Compound & Space group & Functional & Shear modulus (Hill average) [GPa] & Young's modulus (Hill average) [GPa] & Elastic constant C11 [GPa] & Elastic constant C12 [GPa] & Elastic constant C13 [GPa] & Elastic constant C33 [GPa] \\
\hline
AuAgRb2Te2 & P-6m2 & PBEsol & 15.09 & 38.66 & 77.32 & 42.29 & 10.75 & 29.17 \\